Simulation summary

At the PET-OMat-S (machine-learned potential) level, Ti3IrSi4 in Pm, No. 6 shows a min. optical phonon freq. at Γ (imag. as negative) of 105.0 cm^-1.